Calculated properties

[DD-PBE0 on HSE06 geometries] hexagonal GaN, Ge–Mn defect pair (Ge_Ga–Mn_Ga), charge +1, spin 2, about C1 symmetry, nucleus: Mn with 4 N at 1.92 to 2.08 Å, part of the defect and with the most spin: atomic spin population (Voronoi partitioning) = 3.773 electrons
[DD-PBE0 on HSE06 geometries] zinc-blende GaAs (F-43m), B–vacancy defect pair (B_Ga–v_Ga), charge 0, spin 3/2, about Cs symmetry, nucleus: As with 3 Ga at 2.45 to 2.46 Å, 4.33 Å from the atom with the most spin (remark: the ground state is unsure): atomic spin population (Voronoi partitioning) = 0.511 electrons